| Compound | Space group | Functional | Density [g/cm³] | Energy above competing phases [meV/atom] | Cohesive energy [eV/atom] |
|---|---|---|---|---|---|
| Cl2LiTl | I4/mcm | r2SCAN+rVV10 | 5.00 | 40 | 3.28 |